crystal, space group, method, lowest optical phonon at Γ (negative if imaginary) by r2SCAN+U [cm⁻¹], highest phonon at Γ without the LO shift by r2SCAN+U [cm⁻¹], lowest phonon among the waves that double the cell (negative if imaginary) by r2SCAN+U [cm⁻¹], "most imaginary phonon (negative, or 0 if there is none) by r2SCAN+U [cm⁻¹]", top of the phonon spectrum by r2SCAN+U [cm⁻¹], mean phonon frequency by r2SCAN+U [cm⁻¹]
CaNiF6, R-3, "r²SCAN+U, harmonic", 59, 645, 51, 0, 709, 321